Simulation summary

| Compound | Symmetry | Case | Theory | ΔE (vs. I4/m phase) [meV per atom] |
|---|---|---|---|---|
| cubic lead titanate | Pm-3m, #221 | Pm-3m starting model | PBEsol | -3.89 |